A neutral C-site vacancy in MoAlCN [P3m1] (36-atom host supercell) was studied in r²SCAN, where its average outward displacement of the defect's nearest neighbors equals -0.165 Å and its maximum host-atom displacement equals 0.240 Å. Within r²SCAN, a neutral Cr antisite on the Nb site in Cr$_3$Nb$_2$Si [P6$_3$/mmc] (36-atom host supercell) is found to have an average outward displacement of the defect's nearest neighbors of -0.024 Å and a maximum host-atom displacement of 0.053 Å. Within r²SCAN, a neutral Cd-site vacancy (site 3 of 3) in Cd$_3$B$_2$O$_6$ [P$\bar{1}$] (44-atom host supercell) is found to have an average outward displacement of the defect's nearest neighbors of 0.225 Å and a maximum host-atom displacement of 0.478 Å. A neutral Fe-site vacancy in Ni$_5$Pt$_4$Fe$_4$ [P$\bar{1}$] (26-atom host supercell) was studied in r²SCAN, where its average outward displacement of the defect's nearest neighbors equals -0.027 Å and its maximum host-atom displacement equals 0.069 Å. A neutral Ni antisite on the Ti site in E-phase NiTiSi (24-atom host supercell) was studied in r²SCAN, where its average outward displacement of the defect's nearest neighbors equals -0.026 Å and its maximum host-atom displacement equals 0.091 Å. A neutral Cs vacancy in Cs2NaCrF6 [Fm-3m] (40-atom cell) was studied in r²SCAN, where its average outward displacement of the defect's nearest neighbors equals 0.032 Å and its maximum host-atom displacement equals 0.201 Å. Within r²SCAN, a neutral N-site vacancy (site 3 of 5) in GaInN$_2$ [Amm2] (32-atom host supercell) is found to have an average outward displacement of the defect's nearest neighbors of -0.109 Å and a maximum host-atom displacement of 0.138 Å. Within r²SCAN, a neutral Pt-site vacancy (site 3 of 3) in Ga$_3$AgPt$_4$Ca$_2$ [P$\bar{4}$m2] (40-atom host supercell) is found to have an average outward displacement of the defect's nearest neighbors of -0.165 Å and a maximum host-atom displacement of 0.598 Å. A neutral P-site vacancy (site 1 of 2) in Ga$_3$P$_2$As [P6$_3$mc] (36-atom host supercell) was studied in r²SCAN, where its average outward displacement of the defect's nearest neighbors equals -0.212 Å and its maximum host-atom displacement equals 0.527 Å. A neutral As-site vacancy (site 2 of 6) in Ga$_3$In$_2$BAs$_6$ [Pmm2] (24-atom host supercell) was studied in r²SCAN, where its average outward displacement of the defect's nearest neighbors equals -0.193 Å and its maximum host-atom displacement equals 1.187 Å. A neutral Ge antisite on the Y site in YGe [C2/c] (32-atom host supercell) was studied in r²SCAN, where its average outward displacement of the defect's nearest neighbors equals 0.046 Å and its maximum host-atom displacement equals 0.380 Å. A neutral Cd-site vacancy (site 2 of 3) in ZnCdS$_2$ [P3m1] (36-atom host supercell) was studied in PBEsol, where its average outward displacement of the defect's nearest neighbors equals -0.240 Å and its maximum host-atom displacement equals 0.244 Å. A neutral La-site vacancy in In$_9$La$_2$Ca [P4/mmm] (24-atom host supercell) was studied in r²SCAN, where its average outward displacement of the defect's nearest neighbors equals -0.119 Å and its maximum host-atom displacement equals 0.202 Å. A neutral Al-site vacancy in AlPt$_5$ [P$\bar{6}$2m] (36-atom host supercell) was studied in r²SCAN, where its average outward displacement of the defect's nearest neighbors equals -0.013 Å and its maximum host-atom displacement equals 0.018 Å. A neutral Zn vacancy (site 5 of 5) in Hg2Zn5S6Te [R3m] (42-atom cell) was studied in r²SCAN, where its average outward displacement of the defect's nearest neighbors equals -0.222 Å and its maximum host-atom displacement equals 0.283 Å. A neutral Ta vacancy in TaNi9Si2 [P4/mmm] (48-atom cell) was studied in r²SCAN, where its average outward displacement of the defect's nearest neighbors equals -0.039 Å and its maximum host-atom displacement equals 0.087 Å. Within r²SCAN, a neutral Ag vacancy (site 2 of 4) in Ag9Ga2Sn [P4/mmm] (24-atom cell) is found to have an average outward displacement of the defect's nearest neighbors of -0.059 Å and a maximum host-atom displacement of 0.127 Å. A neutral In antisite on the P site in In$_5$NP$_4$ [I$\bar{4}$] (30-atom host supercell) was studied in r²SCAN, where its average outward displacement of the defect's nearest neighbors equals 0.170 Å and its maximum host-atom displacement equals 0.275 Å. A neutral Sb vacancy (site 1 of 2) in Al8PAs5Sb2 [Cm] (48-atom cell) was studied in HSE06, where its average outward displacement of the defect's nearest neighbors equals -0.372 Å and its maximum host-atom displacement equals 0.537 Å. A neutral Zr antisite on the Zn site in Zn$_2$PdZr$_3$ [P4/mmm] (24-atom host supercell) was studied in r²SCAN, where its average outward displacement of the defect's nearest neighbors equals 0.047 Å and its maximum host-atom displacement equals 0.152 Å. Within PBEsol, a neutral In vacancy (site 1 of 3) in In3Ga2N5 [Cm] (30-atom cell) is found to have an average outward displacement of the defect's nearest neighbors of 0.115 Å and a maximum host-atom displacement of 0.126 Å. A neutral Si-site vacancy (site 1 of 3) in MoSiC$_2$ [P1] (24-atom host supercell) was studied in r²SCAN, where its average outward displacement of the defect's nearest neighbors equals 0.202 Å and its maximum host-atom displacement equals 0.450 Å. A neutral Ca vacancy in CaNiCuSi2 [I-4m2] (25-atom cell) was studied in r²SCAN, where its average outward displacement of the defect's nearest neighbors equals -0.010 Å and its maximum host-atom displacement equals 0.042 Å. Within r²SCAN, a neutral Pt-site vacancy (next to 2 Cr, 2 Hf and 8 Pt) in Pt$_6$CrHf [P4/mmm] (32-atom host supercell) is found to have an average outward displacement of the defect's nearest neighbors of -0.052 Å and a maximum host-atom displacement of 0.114 Å. A neutral Te antisite on the Cd site (next to 1 S and 3 Te) in Zn$_2$Cd$_2$STe$_3$ [Pm] (32-atom host supercell) was studied in r²SCAN, where its average outward displacement of the defect's nearest neighbors equals 0.141 Å and its maximum host-atom displacement equals 0.587 Å. Within r²SCAN, a neutral In antisite on the Cu site in InCu$_4$Ag [F$\bar{4}$3m] (24-atom host supercell) is found to have an average outward displacement of the defect's nearest neighbors of 0.075 Å and a maximum host-atom displacement of 0.125 Å. A neutral S-site vacancy (3-fold site) in Hf$_4$CaS$_8$ [R$\bar{3}$m] (26-atom host supercell) was studied in r²SCAN, where its average outward displacement of the defect's nearest neighbors equals -0.007 Å and its maximum host-atom displacement equals 0.038 Å. Within r²SCAN, a neutral Ba-site vacancy in Al$_4$Zn$_3$MgBa$_2$ [P$\bar{4}$m2] (30-atom host supercell) is found to have an average outward displacement of the defect's nearest neighbors of -0.059 Å and a maximum host-atom displacement of 0.154 Å. A neutral Zn vacancy in LaAg2Zn [R-3m] (32-atom cell) was studied in r²SCAN, where its average outward displacement of the defect's nearest neighbors equals -0.031 Å and its maximum host-atom displacement equals 0.077 Å. Within r²SCAN, a neutral In-site vacancy (site 3 of 5) in GaIn$_5$P$_4$Sb$_2$ [P3m1] (36-atom host supercell) is found to have an average outward displacement of the defect's nearest neighbors of -0.521 Å and a maximum host-atom displacement of 0.620 Å. A neutral Te vacancy (site 4 of 5) in MgHg4Te5 [R3m] (40-atom cell) was studied in r²SCAN (remark: doubtful: the result may have an error that comes from the set-up or the analysis), where its average outward displacement of the defect's nearest neighbors equals -0.456 Å. A neutral As antisite on the Al site (site 1 of 3) in Al$_3$Ga$_4$AsSb$_6$ [P1] (42-atom host supercell) was studied in r²SCAN, where its average outward displacement of the defect's nearest neighbors equals 0.113 Å and its maximum host-atom displacement equals 0.144 Å.